Q: What does r2SCAN give for ScZr₃N₄ (space group Pm-3m)?
A: The bulk modulus K is 253 GPa.

Task: estimate the r2SCAN result for the (11-20) surface plane of BaCaPCl (space group R3m).
Answer: E_surf 0.67 J m-2